Simulation summary

[MACE-MPA-0 (machine-learned potential)] Sc2AlN3 in Cm: Hill shear modulus = 64.00 GPa, Young's modulus (Voigt–Reuss–Hill average) = 167.0 GPa, isotropic Poisson ratio (VRH) = 0.305, speed of sound (longitudinal, polycrystalline) = 8.008 km s⁻¹, v_t (polycrystal) = 4.245 km s⁻¹, Debye temperature from elastic constants = 610.5 K
[GGA-PBEsol] potassium lutetium sulfide in R-3m: conduction-band effective mass = 0.48 m0
[HSEsol] CaH2 in P42/mnm: calculated direct gap E_g,dir = 3.681 eV
[vdW-DF-C09] Ta3NbCr2N6 in Pm, spins alternating (001) planes: mean density of states in a window of roughly ±0.4 eV centred on E_F = 0.480 states/eV per atom, maximum site-projected spin moment = 1.425 μB